Simulation summary

## La₂GdMg₃Rh₂Pt (Amm2, orthorhombic)
r2SCAN results
minimum Mg–Pt interatomic distance: 2.70 Å
minimum Mg–Rh interatomic distance: 2.87 Å
minimum La–Rh interatomic distance: 3.00 Å
minimum Gd–Pt interatomic distance: 3.02 Å

## V₃PtBe₈ (P3m1, trigonal)
r2SCAN results
minimum Be–Be interatomic distance: 2.14 Å
minimum V–Be interatomic distance: 2.52 Å
minimum Pt–Be interatomic distance: 2.53 Å

## Sn₂Bi₂Po₅ (P3̄m1, trigonal)
r2SCAN+rVV10 results
minimum Bi–Po interatomic distance: 3.15 Å
minimum Sn–Po interatomic distance: 3.22 Å

## YPt2Au (P4/mmm)
r2SCAN results
minimum Pt–Au interatomic distance: 2.91 Å
minimum Y–Pt interatomic distance: 2.91 Å

## Sc3GeTe2 (C2/c)
r2SCAN results
minimum Sc–Ge interatomic distance: 2.72 Å
minimum Sc–Te interatomic distance: 2.90 Å

## Tl₃Cu₂ZnF₉ (P3̄m1, trigonal)
r2SCAN results
minimum Cu–F interatomic distance: 2.03 Å
minimum Zn–F interatomic distance: 2.06 Å
minimum Tl–F interatomic distance: 2.89 Å

## Rb2NaHgF6 (I4/m)
r2SCAN results
minimum Hg–F interatomic distance: 2.09 Å
minimum Na–F interatomic distance: 2.23 Å
minimum Rb–F interatomic distance: 2.95 Å

## Pb4As2S6ICl (Pmn21)
r2SCAN+rVV10 results
minimum As–S interatomic distance: 2.24 Å
minimum Pb–S interatomic distance: 2.77 Å
minimum Pb–Cl interatomic distance: 2.81 Å
minimum Pb–I interatomic distance: 3.14 Å

## C₇H₆AgF₃N₄O₃S (P2₁, monoclinic)
r2SCAN+rVV10 results
minimum N–H interatomic distance: 1.02 Å
minimum C–H interatomic distance: 1.08 Å
minimum C–N interatomic distance: 1.33 Å
minimum C–F interatomic distance: 1.34 Å
minimum C–C interatomic distance: 1.39 Å
minimum O–S interatomic distance: 1.45 Å

## SeI₂Br₆ (C2/c, monoclinic)
r2SCAN+rVV10 results
minimum Se–Br interatomic distance: 2.36 Å
minimum I–Br interatomic distance: 2.66 Å

## Ba₁₄Sn₃As₁₂ (R3, rhombohedral)
r2SCAN+rVV10 results
minimum Sn–As interatomic distance: 2.65 Å
minimum Ba–As interatomic distance: 3.20 Å
minimum Ba–Sn interatomic distance: 3.38 Å

## Na2TlMnCl8 (P-1)
r2SCAN+U+rVV10 results
minimum Mn–Cl interatomic distance: 2.27 Å
minimum Tl–Cl interatomic distance: 2.48 Å
minimum Na–Cl interatomic distance: 2.72 Å

## AgSnSeF (P4/nmm, tetragonal)
r2SCAN results
minimum Sn–F interatomic distance: 2.50 Å
minimum Ag–Se interatomic distance: 2.79 Å

## natron (Na₂CO₃·10H₂O)
r2SCAN+rVV10 results
minimum H–O interatomic distance: 0.97 Å
minimum C–O interatomic distance: 1.28 Å
minimum Na–O interatomic distance: 2.37 Å

## K₃LiPb₂Sn₂ (Cmcm, orthorhombic)
r2SCAN results
minimum Li–Pb interatomic distance: 2.94 Å
minimum Sn–Sn interatomic distance: 3.02 Å
minimum K–Pb interatomic distance: 3.51 Å

## Sc₅HfIn₆ (Immm, orthorhombic)
r2SCAN results
minimum Sc–In interatomic distance: 3.13 Å
minimum Hf–In interatomic distance: 3.14 Å